Crystal & Case & Theory & Remark & ⁶⁷Zn quadrupole coupling constant (C_Q) [MHz] \\
\hline
amorphous form of InGaZnO4 & Zn atom (bonded to 4 O; 3.56 Å from the defect) at an O vacancy holding two H (charge 0; as two H on metals; the missing O was bonded to 1 In and 2 Ga; nearest metals Ga at 2.0 Å, Ga at 2.0 Å, In at 2.4 Å, Zn at 2.9 Å and Zn at 3.0 Å) & LAK on r²SCAN geometries & such values missed their lab check; a learned potential made the glass & 21.4 \\